Relaxed structures from a DFT study of these cases:
- Ta in place of one Ni atom in the top plane of the ferromagnetic Ni(111) surface
- Ta in place of one Ni atom 2.0 Å below the ferromagnetic Ni(111) surface
- Ta in place of one Ni atom 4.0 Å below the ferromagnetic Ni(111) surface

They can include metastable forms, forms that only their symmetry keeps from distorting, and reference structures, such as a clean host or a free molecule. Many lattices were held, and may come from another functional. Learned potentials proposed many of the starting structures, and made any amorphous part.

A slab (53 Ni and 1 Ta atoms, net moment 27.7 μB), relaxed in rev-vdW-DF2 with the first 18 atoms held:
54
Lattice="7.4071 0 0 -3.7035 6.4147 0 0 0 23.6" pbc="T T F"
Ni 0 1.425 5.5
Ni 2.469 1.425 5.5
Ni 4.938 1.425 5.5
Ni -1.234 3.564 5.5
Ni 1.234 3.564 5.5
Ni 3.703 3.564 5.5
Ni -2.469 5.702 5.5
Ni 0 5.702 5.5
Ni 2.469 5.702 5.5
Ni 1.234 0.713 7.516
Ni 3.704 0.713 7.516
Ni 6.172 0.713 7.516
Ni 0 2.851 7.516
Ni 2.469 2.851 7.516
Ni 4.938 2.851 7.516
Ni -1.234 4.989 7.516
Ni 1.234 4.989 7.516
Ni 3.704 4.989 7.516
Ni 0.002 0.001 9.533
Ni 2.469 0 9.534
Ni 4.936 0.001 9.533
Ni -1.235 2.139 9.537
Ni 1.234 2.137 9.533
Ni 3.704 2.136 9.533
Ni -2.467 4.277 9.533
Ni -0.002 4.277 9.533
Ni 2.469 4.276 9.517
Ni 1.239 3.567 11.534
Ni 3.699 3.567 11.534
Ni 2.469 5.697 11.534
Ni 0.001 1.426 11.562
Ni 2.469 1.425 11.561
Ni 4.937 1.426 11.561
Ni -1.235 3.565 11.562
Ni -2.468 5.703 11.561
Ni -0.001 5.703 11.561
Ni 1.235 0.714 13.594
Ni 3.704 0.714 13.594
Ni 6.172 0.71 13.585
Ni 0.004 2.854 13.585
Ni 2.469 2.859 13.557
Ni 4.934 2.854 13.585
Ni -1.234 4.99 13.594
Ni 1.24 4.987 13.557
Ni 3.698 4.986 13.557
Ni 2.47 0.001 15.606
Ni 1.259 2.136 15.596
Ni 3.679 2.136 15.596
Ni -2.478 4.3 15.596
Ni 0.01 4.3 15.596
Ni 2.469 4.277 15.557
Ni -3.689 6.396 15.596
Ni 1.22 6.396 15.596
Ta -1.234 2.139 15.67

A slab (53 Ni and 1 Ta atoms, net moment 27.5 μB), relaxed in rev-vdW-DF2 with the first 18 atoms held:
54
Lattice="7.4071 0 0 -3.7035 6.4147 0 0 0 23.6" pbc="T T F"
Ni 0 1.425 5.5
Ni 2.469 1.425 5.5
Ni 4.938 1.425 5.5
Ni -1.234 3.564 5.5
Ni 1.234 3.564 5.5
Ni 3.703 3.564 5.5
Ni -2.469 5.702 5.5
Ni 0 5.702 5.5
Ni 2.469 5.702 5.5
Ni 1.234 0.713 7.516
Ni 3.704 0.713 7.516
Ni 6.172 0.713 7.516
Ni 0 2.851 7.516
Ni 2.469 2.851 7.516
Ni 4.938 2.851 7.516
Ni -1.234 4.989 7.516
Ni 1.234 4.989 7.516
Ni 3.704 4.989 7.516
Ni 0 0 9.533
Ni 2.469 0 9.538
Ni 4.937 0 9.533
Ni -1.235 2.14 9.533
Ni 1.241 2.143 9.519
Ni 3.696 2.143 9.519
Ni -2.469 4.277 9.538
Ni -0.001 4.277 9.538
Ni 2.468 4.268 9.519
Ni 0.009 1.433 11.54
Ni 4.926 1.433 11.539
Ni 2.467 5.691 11.54
Ni 2.468 1.43 11.55
Ni -1.236 3.563 11.563
Ni 1.236 3.563 11.55
Ni 3.699 3.563 11.55
Ni -2.471 5.703 11.564
Ni 0 5.703 11.563
Ni 1.251 0.712 13.585
Ni 3.682 0.712 13.585
Ni 0.005 2.87 13.585
Ni 2.467 2.852 13.578
Ni 4.928 2.87 13.585
Ni -1.237 4.991 13.587
Ni 1.22 4.975 13.585
Ni 3.712 4.975 13.585
Ta 6.17 0.714 13.691
Ni 1.222 2.134 15.576
Ni 3.711 2.134 15.576
Ni -2.468 4.28 15.585
Ni -0.006 4.28 15.585
Ni 2.466 4.29 15.576
Ni -1.237 6.412 15.585
Ni -1.238 2.164 15.713
Ni -3.686 6.404 15.714
Ni 1.211 6.404 15.713

A slab (53 Ni and 1 Ta atoms, net moment 27.8 μB), relaxed in rev-vdW-DF2 with the first 18 atoms held:
54
Lattice="7.4071 0 0 -3.7035 6.4147 0 0 0 23.6" pbc="T T F"
Ni 0 1.425 5.5
Ni 2.469 1.425 5.5
Ni 4.938 1.425 5.5
Ni -1.234 3.564 5.5
Ni 1.234 3.564 5.5
Ni 3.703 3.564 5.5
Ni -2.469 5.702 5.5
Ni 0 5.702 5.5
Ni 2.469 5.702 5.5
Ni 1.234 0.713 7.516
Ni 3.704 0.713 7.516
Ni 6.172 0.713 7.516
Ni 0 2.851 7.516
Ni 2.469 2.851 7.516
Ni 4.938 2.851 7.516
Ni -1.234 4.989 7.516
Ni 1.234 4.989 7.516
Ni 3.704 4.989 7.516
Ni -1.22 2.147 9.521
Ni 1.234 2.141 9.541
Ni 3.687 2.148 9.521
Ni 0.001 4.276 9.541
Ni 2.467 4.276 9.541
Ni 1.234 6.397 9.521
Ni 0 0 9.554
Ni 2.468 0 9.554
Ni -2.469 4.277 9.554
Ni 0.024 1.424 11.588
Ni 2.442 1.423 11.588
Ta 4.936 1.425 11.604
Ni -1.225 3.587 11.588
Ni 1.233 3.564 11.573
Ni 3.692 3.587 11.588
Ni -2.47 5.702 11.596
Ni -0.016 5.682 11.588
Ni 2.482 5.682 11.588
Ni 1.233 0.706 13.639
Ni -0.003 2.85 13.608
Ni 2.469 2.85 13.608
Ni -1.242 4.993 13.639
Ni 1.233 4.991 13.608
Ni 3.708 4.993 13.639
Ni 3.678 0.699 13.665
Ni 6.196 0.699 13.665
Ni 4.936 2.879 13.665
Ni -1.231 2.142 15.637
Ni 1.234 2.14 15.613
Ni 3.697 2.141 15.637
Ni 0 4.276 15.613
Ni 2.467 4.276 15.613
Ni 1.233 6.409 15.637
Ni -2.47 4.291 15.673
Ni -3.693 6.408 15.673
Ni -1.248 6.408 15.673
